Computed values

PBE0-D3(BJ) run on gas-phase reaction Ru(CO)4(N2) → Ru(CO)3(N2) + CO finished: Ru-C distance to the leaving ligand in the reactant = 1.948 Å, total Wiberg-Mayer bond order to the leaving ligand = 0.78, relaxed force constant of the bond that breaks = 217 N/m, Bader charge on the leaving ligand in the reactant = -0.18 e, electronic dissociation energy to unrelaxed fragments = 175 kJ/mol